Computed values

When Zr₃SiO₈ in Amm2, no. 38 is calculated with GGA-PBE, the formation energy from the elements is -3.02 eV atom⁻¹.
We ran r2SCAN+rVV10 on NbSSe in R3m, no. 160 (remark: doubtful: it includes the strain energy of another functional's geometry) and found that its formation energy from the elements is -1.09 eV atom⁻¹.